KNa2N9 (C2/m, monoclinic) by LDA (remark: doubtful: it includes the strain energy of another functional's geometry) -> ΔE_mix vs. C2/m NaN3 and C2/m KN3 3.722 meV/atom